At the LC-ωPBE-D3(BJ)/SMD//B3LYP-D4 with no outer waters level, the aqueous equilibrium [Ge(OH)4] + C2H2O4 ⇌ [Ge(C2O4)(OH)2(H2O)2] (ligand, in any protonation state: oxalate) (remark: not checked against measurements, and ωB97M-V/SMD's mean absolute error on binding constants is 8.1 log units) shows a log10(K_eq) at T = 25 °C of -3.4.
At the r2SCAN-D4/SMD//B3LYP-D4 with no outer waters level, the aqueous-phase ligand substitution step [SiO₂(OH)₂]²⁻ + C₄H₆O₅ ⇄ [Si(C₄H₃O₅)(OH)₃]²⁻ + H₂O (ligand, in any protonation state: L-malate) (remark: not checked against measurements, and ωB97M-V/SMD's mean absolute error on binding constants is 8.1 log units) shows a log10(K_eq) at T = 25 °C of 25.5.
At the ωB97M-V/C-PCM//B3LYP-D4 with no outer waters level, the aqueous-phase ligand substitution step [Zr(OH)₂(H₂O)₆]²⁺ + H₄SiO₄ ⇄ [Zr(H₃SiO₄)(OH)(H₂O)₆]²⁺ + H₂O (ligand, in any protonation state: silicate) (remark: not checked against measurements, and ωB97M-V/SMD's mean absolute error on binding constants is 8.1 log units) shows a log10(K_eq) at T = 25 °C of 3.0.
According to DLPNO-CCSD(T)/CBS//B3LYP-D4 plus ωB97M-V/SMD solvation with no outer waters, Zr(OH)₄(H₂O)₂ + C₂H₅NO₂ = Zr(C₂H₄NO₂)(OH)₃(H₂O) + 2 H₂O (aqueous) (ligand, in any protonation state: glycinate) (remark: not checked against measurements, and ωB97M-V/SMD's mean absolute error on binding constants is 8.1 log units) has a log10(K_eq) at T = 25 °C of 7.4.
According to ωB97M-V/SMD//B3LYP-D4 with 12 explicit outer waters plus a DLPNO-CCSD(T) correction found without them, the aqueous equilibrium [TaO(OH)3(H2O)2] + H4SiO4 ⇌ [Ta(H3SiO4)(OH)4(H2O)] + H2O (ligand, in any protonation state: silicate) (remark: not checked against measurements, and ωB97M-V/SMD's mean absolute error on binding constants is 1.8 log units) has a log10(K_eq) at T = 25 °C of -0.4.
According to LC-ωPBE-D3(BJ)/SMD//B3LYP-D4 with no outer waters, the aqueous equilibrium [HfF5(OH)]²⁻ + HF ⇌ [HfF6]²⁻ + H2O (remark: not checked against measurements, and ωB97M-V/SMD's mean absolute error on binding constants is 8.1 log units) has a log10(K_eq) at T = 25 °C of 12.0.
At the PBE0-D3(BJ)/SMD//B3LYP-D4 with no outer waters and a literature proton hydration energy level, Hf(OH)₄(H₂O)₂(aq) + H⁺ + H₂NSO₃⁻ = Hf(H₂NSO₃)(OH)₃(H₂O)₂(aq) + H₂O (ligand, in any protonation state: sulfamate) (remark: not checked against measurements, and ωB97M-V/SMD's mean absolute error on binding constants is 8.1 log units) shows a log10(K_eq) at T = 25 °C of 8.1.
According to LC-ωPBE-D3(BJ)/SMD//B3LYP-D4 with no outer waters, the aqueous equilibrium [Hf(OH)2(H2O)6]²⁺ + HF ⇌ [HfF(OH)(H2O)5]²⁺ + 2 H2O (remark: not checked against measurements, and ωB97M-V/SMD's mean absolute error on binding constants is 8.1 log units) has a log10(K_eq) at T = 25 °C of 13.7.
According to ωB97M-V/SMD//B3LYP-D4 with no outer waters, WO₂(OH)₂(H₂O)₂ + C₉H₇NO = WO₂(C₉H₆NO)(OH)(H₂O) + 2 H₂O (aqueous) (ligand, in any protonation state: 8-hydroxyquinolinate) (remark: not checked against measurements, and ωB97M-V/SMD's mean absolute error on binding constants is 8.1 log units) has a log10(K_eq) at T = 25 °C of 7.2 and a standard reaction Gibbs energy at 25 °C of -41.1 kJ mol⁻¹.
According to LC-ωPBE-D3(BJ)/SMD//B3LYP-D4 with no outer waters, the aqueous equilibrium [SiO(OH)3]⁻ + HF ⇌ [SiF(OH)4]⁻ (remark: not checked against measurements, and ωB97M-V/SMD's mean absolute error on binding constants is 8.1 log units) has a log10(K_eq) at T = 25 °C of 9.3.
According to ωB97M-V/SMD//B3LYP-D4 with 12 explicit outer waters plus a DLPNO-CCSD(T) correction found without them, the aqueous equilibrium [TaO(OH)4(H2O)]⁻ + C2H5NO2 ⇌ [TaO(C2H4NO2)(OH)3]⁻ + 2 H2O (ligand, in any protonation state: glycinate) (remark: not checked against measurements, and ωB97M-V/SMD's mean absolute error on binding constants is 1.8 log units) has a log10(K_eq) at T = 25 °C of 4.2.
At the DLPNO-CCSD(T)/CBS//B3LYP-D4 plus ωB97M-V/SMD solvation with no outer waters level, [WO₃(O₂)]2- + H₂O₂ = [WO(O₂)₂(OH)₂]2- (aqueous) (ligand, in any protonation state: peroxide) (remark: not checked against measurements, and ωB97M-V/SMD's mean absolute error on binding constants is 8.1 log units) shows a log10(K_eq) at T = 25 °C of 2.1.
According to r2SCAN-D4/SMD//B3LYP-D4 with 12 explicit outer waters, Zr(OH)₄(H₂O)₂ + C₁₀H₁₆N₂O₈ = Zr(C₁₀H₁₂N₂O₈)(H₂O)₂ + 4 H₂O (aqueous) (ligand, in any protonation state: ethylenediaminetetraacetate) (remark: not checked against measurements, and ωB97M-V/SMD's mean absolute error on binding constants is 1.8 log units) has a log10(K_eq) at T = 25 °C of 25.1.
At the LC-ωPBE-D3(BJ)/SMD//B3LYP-D4 with no outer waters level, the aqueous ligand substitution [Hf(OH)₄(H₂O)₂] + NH₃ → [Hf(NH₃)(OH)₄(H₂O)] + H₂O (remark: not checked against measurements, and ωB97M-V/SMD's mean absolute error on binding constants is 8.1 log units) shows a log10(K_eq) at T = 25 °C of 3.7.
According to ωB97M-V/SMD//B3LYP-D4 with no outer waters, the aqueous ligand substitution [Si(OH)₄] + C₂H₄O₃ → [Si(C₂H₂O₃)(OH)₂(H₂O)] + H₂O (ligand, in any protonation state: glycolate) (remark: not checked against measurements, and ωB97M-V/SMD's mean absolute error on binding constants is 8.1 log units) has a log10(K_eq) at T = 25 °C of -4.2 and a standard reaction Gibbs energy at 25 °C of 24.2 kJ mol⁻¹.
According to PBE0-D3(BJ)/SMD//B3LYP-D4 with no outer waters, Sn(OH)₄(H₂O)₂ + C₂H₅NO₂ = Sn(C₂H₄NO₂)(OH)₃(H₂O) + 2 H₂O (aqueous) (ligand, in any protonation state: glycinate) (remark: not checked against measurements, and ωB97M-V/SMD's mean absolute error on binding constants is 8.1 log units) has a log10(K_eq) at T = 25 °C of 9.1.